Task: estimate the rev-vdW-DF2 result for ZrPdSe4 (P2/m).
Answer: E<sub>form</sub> -0.74 eV/atom

Q: What does revTPSS give for TiIrAl (P3m1) (remark: doubtful: it includes the strain energy of another functional's geometry)?
A: The E<sub>form</sub> is -0.41 eV/atom.

Task: estimate the PET-OMAD-S (machine-learned potential) result for HfSc<sub>3</sub> (P-6m2).
Answer: E<sub>form</sub> 0.00 eV/atom

Task: estimate the DFT-PBEsol result for PbGa2ZrO6 (R32).
Answer: E<sub>form</sub> -2.04 eV/atom